First-principles data

Task: estimate the DD-RSH-CAM result for Nb on Be's site in wurtzite BeO (P63mc).
Answer: distance from the Nb atom to its nearest neighbour, O (charge -3) 2.03 Å, displacement of the Nb atom from the lattice site (charge -3) 0.62 Å, distance from the Nb atom to its nearest neighbour, O (charge -4) 2.08 Å, displacement of the Nb atom from the lattice site (charge -4) 0.63 Å, distance from the Nb atom to its nearest neighbour, O (charge -5) 2.11 Å and displacement of the Nb atom from the lattice site (charge -5) 0.62 Å

Q: What does HSE06 give for a substitutional Nb impurity at the Sr site (NbSr) in tausonite (TiSrO3)?
A: The distance from the Nb atom to its nearest neighbour, O (charge +3) is 1.93 Å, the displacement of the Nb atom from the lattice site (charge +3) is 0.61 Å, the distance from the Nb atom to its nearest neighbour, O (charge +2) is 2.01 Å, the displacement of the Nb atom from the lattice site (charge +2) is 0.85 Å, the distance from the Nb atom to its nearest neighbour, O (charge +1) is 2.07 Å and the displacement of the Nb atom from the lattice site (charge +1) is 0.86 Å.